Ti5TaRu6 (Cmmm), -1% biaxial strain in the (100) plane / vdW-DF2 / DOS within ~0.4 eV of E_F: 0.557 states/eV per atom